compound  case  method  remark  result
otherwise chlorine-terminated Si(001) 2x1 surface  reaction C2H4(g) → C2H4* (addition to dangling bonds; one C atom bonds to each site) at the two atoms of one dimer (bare Ge and bare Ge), 2.36 nm² cell  transition-state theory on ωB97M-V//r2SCAN+rVV10 with a CCSD(T) cluster correction  r2SCAN+rVV10 missed its lab check on barriers  log10 of the reaction rate per free site in s⁻¹ from the gas at 1 Torr and 600 °C 4.3; log10 of the reaction rate per free site in s⁻¹ from the gas at 1 Torr and 800 °C 3.9; log10 of the reaction rate per free site in s⁻¹ from the gas at 1 Torr and 1000 °C 3.6; log10 of the rate constant in s⁻¹ from the adsorbed state at 400 °C 9.6; log10 of the rate constant in s⁻¹ from the adsorbed state at 600 °C 10.2; log10 of the rate constant in s⁻¹ from the adsorbed state at 800 °C 10.6
amorphous SiO2 with 4.1 OH per nm²  etch step (*O)Si(OH)3 + HF(g) → *OH + SiF(OH)3(g) (HF breaking the last Si-O back bond; once the site has reacted with 2 H2O), at the Si that starts bonded to O at 1.61, O at 1.61, O at 1.63 and O at 1.65 Å, whose 1.63 Å bond breaks, 1.45 nm² cell  transition-state theory on HSE06-D3(BJ)//r2SCAN+rVV10 with a CCSD(T) cluster correction  r2SCAN+rVV10 missed its lab check on barriers; one patch of a glass that a learned potential made; one site of one small amorphous model; the surface is metastable, as it has a lower form  log10 of the reaction rate per free site in s⁻¹ from the gas phase at 1 Torr and 25 °C -16.0; log10 of the reaction rate per free site in s⁻¹ from the gas phase at 1 Torr and 250 °C -8.3; log10 of the reaction rate per free site in s⁻¹ from the gas phase at 1 Torr and 600 °C -4.1; log10 of the rate constant in s⁻¹ for reaction from the adsorbed state at 25 °C -15.7; log10 of the rate constant in s⁻¹ for reaction from the adsorbed state at 250 °C -4.0; log10 of the rate constant in s⁻¹ for reaction from the adsorbed state at 600 °C 2.3
silicon (100)-(2×1) with a single hydrogen on each dimer atom  etch step H2O2(g) → H2O (near the surface, with no covalent bond to it) + O (on the site's own Si and its neighbour Si), with the surface's Si-Si (the named bond) parted (the first reaction of H2O2 near the Si-Si dimer bond of (*O)(*Si)(*SiH)SiH; O inserted in one of its back bonds), 1.18 nm² cell  transition-state theory on HSE06-D3(BJ)//r2SCAN+rVV10  r2SCAN+rVV10 missed its lab check on barriers; another bond may react more easily  log10 of the reaction rate per free site (s⁻¹) from the gas at 1 Torr and 25 °C -8.3; log10 of the reaction rate per free site (s⁻¹) from the gas at 1 Torr and 250 °C -3.7; log10 of the reaction rate per free site (s⁻¹) from the gas at 1 Torr and 600 °C -1.1; log10 of the rate constant (s⁻¹) from the adsorbed state at 25 °C -2.2; log10 of the rate constant (s⁻¹) from the adsorbed state at 250 °C 4.0; log10 of the rate constant (s⁻¹) from the adsorbed state at 600 °C 7.3
β-Si3N4 (0001) slab with 6.0 surface NH2 and 6.0 surface NH per square nanometer  etch step (*N)SiF3 + HCOOH(g) → *NH + SiF3(OCHO)(g) (HCOOH breaking the last Si-N back bond; once the site has reacted with 2 HF), 1.50 nm² cell  transition-state theory on RPBE//r2SCAN+rVV10  r2SCAN+rVV10 missed its lab check on barriers  log10 of the reaction rate per free site (s⁻¹) from the gas at 1 Torr and 25 °C -15.2; log10 of the reaction rate per free site (s⁻¹) from the gas at 1 Torr and 250 °C -8.7; log10 of the reaction rate per free site (s⁻¹) from the gas at 1 Torr and 600 °C -5.1; log10 of the rate constant (s⁻¹) from the adsorbed state at 25 °C -6.5; log10 of the rate constant (s⁻¹) from the adsorbed state at 250 °C 1.0
fluorine-terminated Ge(111) surface  reaction H2(g) + F* → H* + HF(g) (exchange with a surface group; the two bonds swap partners) at a surface Ge atom, 1.25 nm² cell  transition-state theory on RPBE//r2SCAN+rVV10  not checked against measurements  log10 of the reaction rate per free site in s⁻¹ from the gas at 1 Torr and 300 °C -11.6; log10 of the reaction rate per free site in s⁻¹ from the gas at 1 Torr and 400 °C -9.2; log10 of the reaction rate per free site in s⁻¹ from the gas at 1 Torr and 500 °C -7.5
4H-SiC(11-20), otherwise H-terminated  reaction H(g) + NH2* → NH* + H2(g) (abstraction by a radical) at a surface Si atom, a neighbouring C bears H, 1.07 nm² cell  transition-state theory on ωB97M-V//r2SCAN+rVV10 with a CCSD(T) cluster correction  r2SCAN+rVV10 missed its lab check on barriers  log10 of the reaction rate per free site in s⁻¹ from the gas at 1 Torr and 1100 °C 2.7; log10 of the reaction rate per free site in s⁻¹ from the gas at 1 Torr and 1350 °C 3.1; log10 of the reaction rate per free site in s⁻¹ from the gas at 1 Torr and 1600 °C 3.4